Compound & Symmetry & System & Functional & E_form [eV/atom] \\
\hline
La7V8O24 & P1 & - & r²SCAN & -3.24 \\
SnAt2 & P-3m1 & - & r²SCAN & -0.38 \\
RhZrSbSe5 & P21/m & - & r²SCAN+rVV10 & -0.79 \\
V3O4F2 & Pmn21 & - & r²SCAN+U & -2.71 \\
Ba3Zn2O5 & Ccce & - & r²SCAN & -2.35 \\
Yb2MoN4 & Fd-3m & - & r²SCAN & -1.01 \\
Pd2O(SO4) & P-1 & - & r²SCAN+rVV10 & -0.92 \\
TiTe5 & Cmcm & no spin & r²SCAN+rVV10 & -0.41 \\
Ni3SiO5 & P21/m & - & r²SCAN+U & -1.54 \\
Ba4Ag2PbBi2Te6 & R-3m & - & r²SCAN+rVV10 & -1.16 \\
Cr(OH)Cl2·H2O & I41 & - & r²SCAN+U & -1.30 \\
CsAgI2 & C2/c & - & r²SCAN & -1.05 \\